r2SCAN+U run on Ti2O3 (space group No. 15) (remark: the magnetic order is undecided) finished: maximum local magnetic moment = 0.64 μB, magnetisation μ0M = 0.00 T
r2SCAN meta-GGA run on PtCu6O8 (space group No. 12) finished: maximum local magnetic moment = 0.55 μB, magnetisation μ0M = 0.01 T, magnitude of the spin polarisation of the Fermi-level density of states = 54 %
r2SCAN+U run on AlTi15O32 (space group P-4m2) (remark: the magnetic order is undecided) finished: maximum local magnetic moment = 0.16 μB, magnetisation μ0M = 0.02 T, magnitude of the spin polarisation of the Fermi-level density of states = 74 %, min(E_non-FM) − EFM = 0.0 meV per magnetic atom
r2SCAN meta-GGA run on AlGdO3 perovskite finished: maximum local magnetic moment = 6.87 μB, magnetisation μ0M = 0.00 T, min(E_non-FM) − EFM = -2 meV per magnetic atom [measured: ordered moment = 6.1 μB (for Gd, below 0.83 of the Néel temperature, neutron diffraction)]
r2SCAN+rVV10 run on VNiAgO4 (space group No. 148) finished: maximum local magnetic moment = 1.58 μB, magnetisation μ0M = 0.00 T, min(E_non-FM) − EFM = -50 meV per magnetic atom